Simulation summary

With MACE-MPA-0 (machine-learned potential), we obtain for Ta6MnCoC8 (C2/m) (+2% biaxial strain in the (100) plane) an atomic volume of 10.4 Å3/atom.